DFT results

When the aqueous cleavage of the Si-H bond of Si-H at a corner of a ten-atom cage cut from silicon and capped with H, as on a (111) face (a cluster model of silicon) by HF2⁻ (3 extra explicit H2O, [etchant] = 1 M, associative pathway) is calculated with ωB97M-V/SMD//B3LYP-D4 (remark: this method missed its lab check), the electronic energy of the reactant complex relative to the separated reactants is -23.6 kJ/mol, the electronic energy of the first transition state relative to the separated reactants (Si-F forms and 2 H transfers) is 15.1 kJ/mol, the electronic energy of the intermediate relative to the separated reactants (adduct) is 3.9 kJ/mol, the electronic energy of the second transition state relative to the separated reactants (Si-H breaks and H transfer) is 76.5 kJ/mol and the electronic energy of the product complex relative to the separated reactants is -34.0 kJ/mol.

When the reaction Ru(EtCp)2 → C14H17Ru* + H* (by C-H scission, and then H2O leaves to the gas; Ru(EtCp)2 = bis(ethylcyclopentadienyl)ruthenium) at a full inhibitor layer of aniline (bound by aniline + OH* → C6H6N* + H2O; 4.2 per nm²), less one molecule per cell, on Cu₂O(100) with bridging OH at an areal density of 5.6/nm², standing in for copper's native oxide (1.43 nm² of surface per supercell) is calculated with r2SCAN+rVV10 (remark: an unconfirmed saddle), the Bader charge of the reacting Cu atom at the transition state is 0.56 e, the Bader charge of the reacting O atom at the transition state is -1.18 e, the Bader charge of the reacting C atom at the transition state is -0.44 e and the Bader charge of the reacting H atom at the transition state is 0.44 e.

When *CH₃CH → *CH₃ + *CH on the Si-terminated (111) facet of C54-TiSi₂ is calculated with optB88-vdW//rev-vdW-DF2 (remark: not checked against measurements), the reaction energy (each species adsorbed separately) is -0.07 eV.

When the gas-phase reaction PO₂F⁻ → PO₂⁻ + F is calculated with ωB97M-V//ωB97X-D3(BJ) (remark: not checked against measurements), the dissociation energy at 0 K is 3.63 eV.

We ran a collision-limit estimate on PBE0-D3(BJ) on the gas-phase reaction S(NH2)2 → S(NH2) + NH2 (remark: not checked against measurements) and found that its log10 of an upper bound on the high-pressure rate constant in s⁻¹ (200 °C) is -8.5, its log10 of an upper bound on the high-pressure rate constant in s⁻¹ (300 °C) is -3.8 and its log10 of an upper bound on the high-pressure rate constant in s⁻¹ (400 °C) is -0.5.

We ran transition-state theory on r2SCAN+rVV10 on methanesulfonic acid adsorbed on clean Cu(111) (0.88 nm² slab cell, gas phase at 10 Pa) and found that its log10 of the equilibrium fractional coverage by the intact molecule, ignoring reactions (250 °C) is -6.0.

When CH₃O* on Al-terminated Al₃Ti(110) is calculated with r2SCAN+rVV10//rev-vdW-DF2 (remark: the same calculation in rev-vdW-DF2 missed its lab check), the formation energy (against CH4(g), H2O(g) and H2(g)) is -0.23 eV.

We ran B2GP-PLYP-D3(BJ)//ωB97X-D3(BJ) on gaseous YO (name: yttrium monoxide) (remark: not checked against measurements) and found that its vertical ionization energy is 6.12 eV, its adiabatic ionization energy is 6.13 eV, its vertical electron affinity is 1.19 eV, its adiabatic electron affinity is 1.25 eV and its anion vertical detachment energy is 1.25 eV.